crystal; theory; remark; interlayer distance at the interface [Å]
W (110) on top of LaGaO3 (100); r2SCAN+rVV10; the interface didn't stay intact; 1.30
Na (110) on top of baddeleyite-structured HfO2 (001); r2SCAN+rVV10; -; 1.41
Ga (010) on top of NbN (110); r2SCAN+rVV10; -; 2.13
Al(111) on YAlO3(010) (orthorhombic perovskite structure); r2SCAN+rVV10; -; 1.85
Sr (111) on top of baddeleyite-structured HfO2 (111); r2SCAN+rVV10; -; 1.78
Sr (111) on top of CaF2 (111); r2SCAN+rVV10; -; 2.43
Sr (111) on top of OsO2 (110); r2SCAN+rVV10; -; 1.20
Ag (111) on top of YF3 (111); r2SCAN+rVV10; -; 2.18
Sc(0001) on Ru-ended RuSi(111) (caesium chloride structure); r2SCAN+rVV10; -; 1.58
Pt3Sn (111) on top of α-silicon nitride-structured Si3N4 (10−10); r2SCAN+rVV10; -; 1.75
Cr (110) on top of TiO2-terminated SrTiO3 (001); r2SCAN+rVV10; -; 1.47
Re (0001) on top of CaZrO3 (001); r2SCAN+rVV10; -; 1.55
Pb(001) on MgO(110) (rock salt structure); r2SCAN+rVV10; -; 2.56
Ru (0001) on top of baddeleyite-structured HfO2 (−111); r2SCAN+rVV10; -; 1.89
Pd (001) on top of GaPO4 (01−12); r2SCAN+rVV10; -; 1.82
V (110) on top of YF3 (111); r2SCAN+rVV10; -; 1.89
Ir (001) on top of V2O5 (001); r2SCAN+rVV10; -; 1.63
Pd (111) on top of MgCO3 (10−14); r2SCAN+rVV10; -; 2.30
Ni (111) on top of YF3 (001); r2SCAN+rVV10; -; 2.07
Au (001) on top of 4H-structured SiC (11−20); r2SCAN+rVV10; -; 1.93
Pt (111) on top of tetragonal zirconia-structured HfO2 (101); r2SCAN+rVV10; -; 2.05
Pd (111) on top of CaWO4 (001); r2SCAN+rVV10; -; 2.27
Zr (0001) on top of Sr-terminated SrHfO3 (101); r2SCAN+rVV10; -; 2.57
Pt(111) on YF3(010) (β-YF3 structure); r2SCAN+rVV10; -; 2.53